Computed values

When Cu<sub>2</sub>InGaTe<sub>2</sub>Se<sub>2</sub> (space group C2) is calculated with r²SCAN and r²SCAN+rVV10, the highest polar longitudinal frequency is 227 cm-1.

When FeOSe (space group P2<sub>1</sub>/c) is calculated with r²SCAN+U and HSE06, the highest polar longitudinal frequency is 564 cm-1.

When TlFeI3 (space group Pnma) is calculated with r²SCAN+U+rVV10 and PBEsol+U, the highest polar longitudinal frequency is 190 cm-1.

When Ca2MgSi2O7 (space group P-421m) is calculated with DFT-r2SCAN, the highest polar longitudinal frequency is 1095 cm-1.

We ran r²SCAN and r²SCAN+rVV10 on BaZnSe<sub>2</sub> (space group Pnma) and found that its highest polar longitudinal frequency is 264 cm-1.

We ran DFT-r2SCAN on silver carbonate (space group P2<sub>1</sub>/m) and found that its highest polar longitudinal frequency is 1497 cm-1.

We ran r²SCAN and r²SCAN+rVV10 on GaSiTe (space group R-3m) and found that its highest polar longitudinal frequency is 341 cm-1.

When Li8PbO6 (space group R-3) is calculated with DFT-r2SCAN, the highest polar longitudinal frequency is 730 cm-1.

When YAlTiO<sub>5</sub> (space group Pbam) is calculated with DFT-r2SCAN, the highest polar longitudinal frequency is 866 cm-1.

We ran r²SCAN+U and HSE06 on Mn<sub>5</sub>CrO<sub>8</sub> (space group C2/m) and found that its highest polar longitudinal frequency is 703 cm-1.

We ran r²SCAN and r²SCAN+rVV10 on BaSrCa<sub>2</sub>Se<sub>4</sub> (space group P2/m) and found that its highest polar longitudinal frequency is 249 cm-1.

When Cu<sub>3</sub>Ga<sub>3</sub>SiSe<sub>8</sub> (space group P-4) is calculated with DFT-r2SCAN, the highest polar longitudinal frequency is 423 cm-1.

When Zr<sub>3</sub>SiO<sub>8</sub> (space group I-42m) is calculated with DFT-r2SCAN, the highest polar longitudinal frequency is 926 cm-1.

When tetragonal thallium monoselenide is calculated with r²SCAN and r²SCAN+rVV10, the highest polar longitudinal frequency is 178 cm-1.

When BaZn(SeO3)2 (space group P21/c) is calculated with DFT-r2SCAN, the highest polar longitudinal frequency is 864 cm-1.

We ran DFT-r2SCAN on Ba<sub>3</sub>(BO<sub>3</sub>)P (space group P6<sub>3</sub>/mmc) and found that its highest polar longitudinal frequency is 1246 cm-1.